NaBiZrTiO6 (Cm) was studied in GGA-PBE, where its ⟨dNN⟩ for Ti equals 1.717 Å and its ⟨dNN⟩ for Zr equals 1.917 Å.